Computed values

hydrogen interstitial defect in amorphous In-Ga-Zn oxide of metal composition In:Ga:Zn = 2:2:1 (168-atom sample no. 2) was studied in HISS + transition-state theory with r2SCAN prefactors (remark: a learned potential made the glass; the activation energy is too high, to judge by measurements), where its Arrhenius Ea of defect diffusivity D, charge +1, 100–400 °C equals 1.77 eV and its log10 of the diffusion prefactor in cm²/s (charge +1, 100 to 400 °C) equals -0.1.
Within r²SCAN, the Si adatom on Rh-terminated Pnma Rh2Si(100) (ideal cut, lowest-energy termination) (remark: this method missed its lab check on pure metals' adatoms) is found to have a hopping barrier along [010] of 1.11 eV, a Q∥ (E_f + Em) for diffusion parallel to [010], stoichiometric crystal at 300 °C of 2.55 eV, a migration barrier perpendicular to [010] of 1.27 eV and an Arrhenius activation energy for diffusion (formation + migration) at right angles to [010], stoichiometric material at 300 °C of 2.71 eV.
4H-SiC (P63mc) with a substitutional Sb concentration of 1.3×10²¹/cm³ (2.78% of Si lattice sites) (periodic array of neutral dopants, site beside 4 C (quasi-cubic), at the undoped r2SCAN lattice, site symmetry 3m, no spin-orbit coupling) was studied in HSE06 on r2SCAN geometries (remark: not checked against measurements; another form is close in energy, and other methods may prefer it), where its free electrons per dopant equals 1.
Within ωB97M-V//ωB97X-D3(BJ), the gas-phase dissociation SeH(CF3) → Se(CF3) + H (remark: not checked against measurements) is found to have a BDE at 0 K of 3.26 eV.
Cl loss from SiCl2N(C(CH3)(NCH3))(CH3)* to give SiClN(C(CH3)(NCH3))(CH3)* + Cl* on the Ru/Si-terminated (110) facet of RuSi (CsCl prototype) was studied in optB88-vdW//rev-vdW-DF2 (remark: the same calculation in rev-vdW-DF2 missed its lab check), where its activation energy from the adsorbed reactant equals 0.98 eV.
a parallel bilayer of Bi2Se3 on InSe midway between AbbA BcAbC and AbbA CaBcA stacking (sites lettered from the bottom, anions in capitals, strained to a common lattice) was studied in LDA (remark: not checked against measurements), where its energy relative to AbbA BcAbC stacking equals 23.84 meV per unit cell, its interlayer separation measured between the facing planes of atoms equals 2.875 Å and its electrostatic potential step Δφ across the slab (vacuum above minus below) equals -33.0 mV.
A C atom (bonded to 3 H and N; one of 6 alike) of intact adsorbed HfCp(NMe2)3 on pristine RuAl(110) (coverage 1.00 per nm²) was studied in r2SCAN+rVV10 (remark: partly dissociated, with a bond stretched by over 18%; at best metastable, as a reacted form is lower), where its shortest C–H bond length equals 1.09 Å, its C-H bond length (max) equals 1.10 Å, its bond distance R(C–N) equals 1.46 Å and its height h above the top non-H atom of the adsorbate-free slab equals 2.9 Å.
The etch step (*Ge)3GeCl + MeOH(g) → (*Ge)3Ge(OCH3) + HCl(g) (MeOH replacing Cl) on Ge(111) surface with each topmost Ge atom bonded to one Cl atom (1.25 nm² cell) was studied in HSE06-D3(BJ)//r2SCAN+rVV10 (remark: not checked against measurements), where its adsorption energy E_ads before reaction (negative = exothermic) equals -0.19 eV, its relative energy of the separated products (separated reactants = 0) equals 0.51 eV, its energy of the adsorbed products relative to the separated reactants equals 0.32 eV and its E_des of the gaseous product equals 0.19 eV.
F-43m 3C-SiC with 1.56% Ga occupancy of the C site (7.6×10²⁰ cm⁻³) (periodic array of neutral dopants, at the undoped r2SCAN lattice, no spin-orbit coupling) was studied in LAK on r2SCAN geometries (remark: not checked against measurements), where its M_tot per dopant equals 1 μB, its on-site magnetic moment of gallium equals 0.25 μB and its magnetic moment μNN on the neighbors of Ga equals 0.17 μB.
Within DD-PBE0 on HSE06 geometries, the Mg-H pair (Mg(Hf)–H(i)) in baddeleyite-type HfO2 (charge 0, spin 1/2, about C1 symmetry, nucleus: O with 3 Hf at 2.08 to 2.15 Å and 1 O at 2.34 Å, 2.34 Å from the atom with the most spin) (remark: this charge is never the stable one) is found to have an a_iso(¹⁷O) of -38.6 MHz, an electron–nuclear dipolar coupling constant T for ¹⁷O (A∥ = A_iso + 2T) of -39.9 MHz, an oxygen-17 quadrupole coupling constant (QCC) of -3.48 MHz and a local spin population from Voronoi analysis of 0.240 electrons.
The etch step (*Ge)(*Si)SiCl2 + HCl(g) → (*Si)SiCl3 + *GeH (HCl breaking the Si-Ge back bond; once the site has reacted with 1 Cl2) on 2×1-reconstructed Si0.5Ge0.5(100) surface, one Cl per dimer atom (1.22 nm² cell) was studied in HSE06-D3(BJ)//r2SCAN+rVV10 (remark: r2SCAN+rVV10 missed its lab check on barriers; a lower path may exist; includes the strain of a crowded layer; one random arrangement of the alloy; other bonds change too), where its energy barrier for the back reaction equals 1.18 eV.
Ga(NMe2)3 adsorbed on α-cristobalite SiO2(101) with 4.9 single silanols per nm² (coverage 0.61 per nm², intact) was studied in r2SCAN+rVV10 (remark: at best metastable, as a reacted form is lower in r2SCAN+rVV10), where its slab deformation energy equals 0.57 eV, its adsorbate contribution to the deformation energy equals 0.83 eV, its adsorbate-surface interaction energy relative to the deformed fragments equals -2.81 eV and its change in nonlocal dispersion energy on adsorption equals -0.48 eV.
Within r²SCAN, a Si dangling bond (backed by three Si) with added O near the interface of HfO2 on Si(001) (0.6 Å into the Si from interface 1, the upper (001) face of Si against HfO2) (remark: one site in one model; the site was built around H, so may be tight; a lower structure may be missing; the passivant also bonds to other atoms; not checked against measurements) is found to have a reaction energy ΔE for passivation with a reservoir of O2 molecules (Fermi level in the middle of the silicon band gap, negative when exothermic) of -3.54 eV and a passivation reaction energy (negative if exothermic) from H2O, releasing H2 (Fermi level at mid-gap of Si) of -1.05 eV.
the asymmetric 45° grain boundary (-2 0 1)/(-9 1 2) in θ-CuAl2 was studied in r²SCAN, where its Vxs/A equals -0.01 Å, its min. Al-Al interatomic distance, d_min equals 2.60 Å, its minimum Al-Cu distance equals 2.39 Å and its min. Cu-Cu interatomic distance, d_min equals 2.39 Å.
An O atom (bonded to 3 In; to 4 In without the defect; 3.57 Å from the defect) at interstitial H (charge -1; as a hydroxyl; nearest metals In at 2.4 Å, In at 2.5 Å, In at 2.6 Å, Ga at 2.9 Å and In at 2.9 Å) in a-InGaO (In:Ga = 3:1) was studied in r²SCAN (remark: not checked against measurements; a learned potential made the glass; it may ionize in a larger cell; metals trap two of the electrons, and in HSE06 such forms are almost never as stable as charge +1; without the cell's charged background, about 0.2 eV higher per unit of positive charge; with the core hole its sign may differ), where its O 1s binding energy shift without final-state effects, relative to the O average in the defect-free film equals -0.56 eV and its initial-state ΔBE(O 1s) vs. the same atom without the defect equals -0.73 eV.
Within r²SCAN, a Ga atom (bonded to 5 O; to 4 O without the defect; 3.57 Å from the defect) at interstitial H (charge -1; as a hydroxyl; nearest metals Ga at 2.4 Å, Ga at 2.7 Å, In at 2.7 Å, Ga at 2.9 Å and Ga at 3.6 Å) in a-InGaO (In:Ga = 1:5) (remark: not checked against measurements; a learned potential made the glass; metals trap two of the electrons, and in HSE06 such forms are almost never as stable as charge +1; includes a lasting rearrangement of the glass; without the cell's charged background, about 0.2 eV higher per unit of positive charge; with the core hole its sign may differ) is found to have a Ga 1s binding energy shift without final-state effects, relative to the Ga average in the defect-free film of 0.28 eV and an initial-state ΔBE(Ga 1s) vs. the same atom without the defect of 0.24 eV.